Simulation summary

## Y2Ni4AlSi3 (P-4m2), +1.6% biaxial strain in the (001) plane
PBEsol+DMFT results
calculated energy band gap: 0.0 eV

## Mn2Zr7 (C2/m), on the lattice of Ti7Mn2
r²SCAN results
calculated energy band gap: 0.0 eV

## Hg2SnMg2Se5 (R3m)
SCAN results
calculated energy band gap: 0.0 eV

## Zn4Mg3Se7 (R3m)
PBEsol results
calculated energy band gap: 1.5 eV